DFT results

compound & space group & system & theory & remark & result \\
\hline
vacancy-compensated In-doped Pca2₁ HfO$_{2}$, In on 6.25% of cation sites and vacancies on 1.56% of O sites & - & 0% biaxial strain relative to the polar phase's (111) plane, lowest-energy orientation for this phase, one Hf$_{30}$In$_{2}$O$_{63}$ SQS cell & PBEsol & not checked against measurements & shortest pseudocubic lattice parameter 5.028 angstrom; b$_{pc}$ (a$_{pc}$ ≤ b$_{pc}$ ≤ c$_{pc}$) 5.058 angstrom; largest of the three pseudocubic cell lengths 5.238 angstrom \\
Ti_5 adsorbed on pristine CoSi$_{2}$(111) with an outermost Si-Co-Si trilayer & - & non-reacted adsorption configuration & r²SCAN+rVV10 & this method missed its lab check; a larger cell may hold a lower, longer shape; the flat form may be barely stable, or a saddle; the flat form isn't level & relative energy of the upright or heaped isomer with respect to the flat-lying isomer 2.84 eV \\
ZrHfO$_{4}$ & No. 7 & Y-on-Hf substitution complexed with a Ti-on-Hf substitution, polar orthorhombic, layer-by-layer Hf/Zr ordering on (001), defect charge 0, total spin 1/2, defect point group ≈ C1 & PBEsol on HSE06 geometries & a lower, rearranged state exists & spin population summed over all Hf atoms -0.01 electrons; spin population summed over all O atoms 1.04 electrons; spin population summed over all Ti atoms -0.02 electrons; spin population summed over all Y atoms 0.00 electrons; spin population summed over all Zr atoms -0.01 electrons \\
bare (110)-oriented tantalum surface & - & Al atom (in AlCl2; bonded to 2 Cl, and to 3 Ta of the surface) of the adsorbed product of the step AlCl3 → AlCl2* + Cl*, coverage 0.81 × 10¹⁴ cm⁻² & r²SCAN+rVV10 & the product may have lower forms & distance from Al to its nearest bonded Cl neighbour 2.10 angstrom; length of the longest aluminum–chlorine bond 2.34 angstrom; shortest Al–Ta bond length to the surface 2.70 angstrom; Al-Ta bond length to surface (max) 3.05 angstrom; height z (z = 0 at the top heavy atom of the adsorbate-free surface) 2.3 angstrom \\
monoclinic ZrO$_{2}$ & No. 14 & Tc-on-Zr substitution, charge -1, spin 1, about C1 symmetry, nucleus: Zr with 7 O at 2.05 to 2.27 Å, 3.18 Å from the atom with the most spin & HSE06 & - & local spin population from Voronoi analysis 0.002 electrons; N$_{s}$↑ − N$_{s}$↓ in the atom's PAW sphere 0.002 electrons \\
H interstitial in 3:1:2 (In:W:Zn) amorphous In-W-Zn oxide & - & q = -1, H attached to an O that binds Zn at 2.07 Å, Zn at 2.13 Å and In at 2.14 Å, with the second-nearest O 1.81 Å from H & r2SCAN & a learned potential made the glass; this method's wavenumbers just missed their lab check & harmonic ν(O-H) 3538 cm-1; O–H bond length 0.975 angstrom; Bader net charge on hydrogen 0.62 e \\
Al & No. 225 & La diffusing by the vacancy mechanism, occupying the Al lattice site, associated with a missing Al atom & r2SCAN & - & transition-state lanthanum magnetic moment 0 μ_B; defect relaxation volume in the saddle-point configuration 24.7 Å3; shortest La–Al separation in the transition-state geometry 2.94 angstrom \\
gas-phase protolysis Ru(acac)2(CO)2 + HI → Ru(acac)I(CO)2 + Hacac & - & Hacac: acetylacetone (enol), acac: acetylacetonate & PW6B95-D3(BJ)//ωB97X-D3(BJ) & the same calculation in ωB97M-V missed its lab check on transition metals' reaction enthalpies & enthalpy of reaction at 298 K 18.9 kJ mol⁻¹ \\
a bilayer of GaSe-type Ga2SeTe (Se-Ga-Ga-Te from the bottom) in AbbA CbbC stacking & - & sites lettered from the bottom, anions in capitals & optB86b-vdW & not checked against measurements & electrostatic potential difference (vacuum above minus vacuum below) 637.8 mV; rigid-layer shear mode frequency 13.9 cm-1; interlayer breathing mode of rigid layers 22.2 cm-1 \\
vacancy-compensated Ga-doped Pca2₁ ZrO$_{2}$, Ga on 6.25% of cation sites and vacancies on 1.56% of O sites & - & -2% biaxial strain relative to the polar phase's (001) plane, lowest-energy orientation for this phase, one Zr$_{30}$Ga$_{2}$O$_{63}$ SQS cell & r²SCAN+rVV10 & - & mean net Bader charge of Ga 2.01 e; mean net Bader charge of Zr 2.69 e; mean net Bader charge of O -1.34 e \\
EtSH adsorbed on a free monolayer of MoSe2 & - & molecular adsorption, coverage 0.66 nm⁻² & r²SCAN+rVV10 & - & closest nonbonded contact between adsorbate H and surface Se 2.98 angstrom \\
amorphous mixed oxide of indium, gallium and zinc in the atomic proportions 10:1:1 & - & H atom (neighbours Ga at 1.64 Å (which has 4 O), In at 2.16 Å (5 O); nearest O at 2.61 and 2.66 Å) at an O vacancy holding one H (charge 0; as H on metal; the missing O was bonded to 3 In and 1 Ga; nearest metals Ga at 1.8 Å, In at 2.3 Å, In at 2.5 Å, In at 2.8 Å and In at 3.5 Å) & LAK on r²SCAN geometries & not checked against measurements; a learned potential made the glass; it may ionize in a larger cell; this form is never the stable one in HSE06 & ¹H a$_{iso}$ 23.9 MHz; weakest principal hyperfine coupling to the hydrogen-1 nucleus 21.3 MHz; principal ¹H hyperfine coupling constant of intermediate magnitude 22.1 MHz; A$_{max}$(¹H) (hyperfine principal value of largest magnitude) 28.3 MHz \\
hexagonal GaN & - & Ca-on-Ga substitution complexed with a B-on-Ga substitution, charge -1, Cs symmetry, atom: the defect's B, with 3 N as neighbours & r2SCAN & the structure may be metastable in r2SCAN & Einstein frequency along the stiffest axis (all other atoms fixed) 914 cm-1; single-atom vibrational frequency along the axis of intermediate stiffness with all other atoms frozen 770 cm-1; single-atom vibrational frequency in the softest direction with all other atoms frozen 525 cm-1 \\
hydroxylated α-Al2O3(0001), with 15.3 bridging OH per nm² & - & Cl atom (in Cl3Ta; bonded to Ta; accepting an H bond from O; one of 2 alike) of the adsorbed product of the step O-H* + O-TaCl4* → (O)2TaCl3* + HCl (earlier: TaCl5 binds at O-H and loses Cl as HCl), coverage 0.73 per nm² & HSE06 ΔSCF on r²SCAN+rVV10 geometries & not checked against measurements; the product may have lower forms & core-level Cl 2p3/2 binding-energy shift relative to Cl bonded to Ta in gaseous TaCl$_{5}$, a mean over 5 such atoms -3.39 eV \\
3C-SiC & - & B-on-Si substitution & DD-RSH-CAM & this method missed its lab check on levels & zero-phonon line for electron capture in charge state 0 1.90 eV; Franck-Condon shift d$_{FC}$ for capture of an electron by a center of charge 0 0.94 eV; ⟨ħω⟩ (e⁻ capture, initial q = 0) 61 meV; lower-bound Huang-Rhys factor for capture of an electron by the defect with charge 0 15.5; classical barrier for electron capture by multiphonon emission at a center of charge 0 0.24 eV; photoluminescence peak energy for radiative recombination of a conduction-band electron with the defect in charge state 0 0.95 eV \\
reaction Sc(Me-amd)Cp2* → ScCp2* + Me-amd* on Al/Sc-terminated Al3Sc(111) precovered with 10.3 Sc per nm² & - & 2.03 nm² cell, Me-amd: N,N'-dimethylacetamidinate & harmonic transition-state theory on rev-vdW-DF2 & this method missed its lab check on clean surfaces' barriers; the program warned about an electronic state; an adsorbate's ring lies on the surface, and has nearly left its metal; an adsorbed state may be short-lived; it may split as it lands; the barrier may be far too high, as the path may not begin at the reactant's lowest pose; may be too fast, as any rise to the separated fragments isn't counted & log10 of the rate constant of the forward reaction in s⁻¹ at 200 °C 1.7; log10 of the rate constant of the forward reaction in s⁻¹ at 300 °C 3.7; log10 of the rate constant of the forward reaction in s⁻¹ at 400 °C 5.2 \\